Simulation summary

formula & space group & functional & remark & result \\
\hline
S$_4$Se$_4$Sn$_3$Ti & P-3m1 & PET-OMAD-S+D3(BJ) (machine-learned potential) & - & arithmetic mean of the Voigt and Reuss shear moduli 25.60 GPa; isotropic Young's modulus in the Voigt–Reuss–Hill (VRH) scheme 64.43 GPa; c$_{11}$ 121.2 GPa; c$_{12}$ 35.69 GPa; c$_{13}$ 21.66 GPa; c$_{33}$ 47.07 GPa \\
TiAlO3 & R3c & DFT-PBEsol & - & unit-cell parameter a 4.963 Å; cell length c 13.34 Å; mass per unit volume 4.299 g/cm3; average nearest-neighbor distance ⟨d$_{NN}$⟩ 1.900 Å; minimum distance from Ti to its nearest neighbors 2.006 Å; longest center-to-vertex distance in the Ti coordination polyhedron 2.077 Å \\
BaAl$_2$ZrO$_6$ (barium aluminum zirconium oxide) & Imm2 & rigid-ion Morse (force field) & - & lowest zone-centre optic mode frequency (negative when imaginary) -178.7 1/cm \\
KLaZr$_2$O$_6$ (potassium lanthanum zirconium oxide) & Imm2 & vdW-DF-C09 & doubtful: it includes the strain energy of another functional's geometry & formation energy -3.47 eV per atom \\